Simulation summary

•Ga≡N3 defect near the interface of Si3N4 on polar-face Al0.25Ga0.75N, 0.6 Å into the Al0.25Ga0.75N from interface 1, the metal face, (0001), of Al0.25Ga0.75N against Si3N4, total charge 0, reaction: Ga-H + HF → Ga-F + H2 by RPBE (remark: one path at one site in one model; the bonds that change differ from those named; a doubtful saddle; no saddle lies above both ends; not checked against measurements) -> transition-state energy ETS referenced to the isolated neutral passivated dangling bond and HF(g) 2.64 eV
near-interface As dangling bond back-bonded to one Al, one Ga and one In in Al2O3/As-terminated In0.5Ga0.5As(001), 1.0 Å into the In0.5Ga0.5As from interface 2, the lower As-terminated (001) face of In0.5Ga0.5As against Al2O3, total charge 0, reaction: As-H + HF → As-F + H2 by r2SCAN (remark: one path at one site in one model; an end point may not be fully relaxed; more than one step, with one saddle converged; not checked against measurements) -> transition-state energy ETS referenced to the isolated neutral passivated dangling bond and HF(g) 0.86 eV
•Ga≡N3 defect near the interface of Si3N4 on polar-face GaN, 0.6 Å into the GaN from interface 1, the Ga face, (0001), of GaN against Si3N4, total charge 0, reaction: Ga-H + HF → Ga-F + H2 by HSE06 (remark: one path at one site in one model; not checked against measurements) -> transition-state energy ETS referenced to the isolated neutral passivated dangling bond and HF(g) 1.82 eV, ΔE of the final state (reference: passivated site alone at q = 0 and free HF) 0.95 eV, reaction energy from isolated reactants to isolated products -1.22 eV